First-principles data

La2BiTe (lanthanum bismuth telluride) (R-3m, rhombohedral) by r2SCAN+rVV10 => width of hyperbolic range 0.00 eV, mean interband ε2 from 800 to 2500 nm 0.84
Sr2Ni4Ga3 intermetallic (Cmce, orthorhombic) by r2SCAN => permittivity at 633 nm (ε1) -5.6, permittivity at 633 nm (ε2) 16
TiNb2O7 (titanium niobium oxide) (Cm, monoclinic) by r2SCAN => volume 13 Å³/atom
MgAg2Zn9 (P6/mmm) by r2SCAN => field gradient Vzz (Mg) -0.21 ×10²¹ V/m², field gradient's asymmetry (Mg) 0.00, quadrupole coupling size (Mg) 1.02 MHz, highest NQR line (Mg) 0.305 MHz, field gradient Vzz (Ag) 3.60 ×10²¹ V/m², field gradient's asymmetry (Ag) 0.00
SrCaYRuO6 (Pc) by r2SCAN => mean spins with what they induce (Ru) 2.92 μB
Rb6Ge2O7 (P21/c, monoclinic) by r2SCAN shifted to the HSE06 gap => refractive index at long wavelengths 1.64, electronic permittivity 2.68, refractive index at 589 nm 1.66, birefringence at long wavelengths 0.012, birefringence at 589 nm 0.013, Abbe number 44
C18H13Cl2NO2 (P-1, triclinic) by r2SCAN+rVV10 => calculated band gap 2.9 eV
Rb3Sm2ErS6 (C2/m) by r2SCAN+rVV10 => electron mass (along b) 0.49 m_e, electron mass (along a) 0.50 m_e, electron mass (normal to the ab plane) 0.69 m_e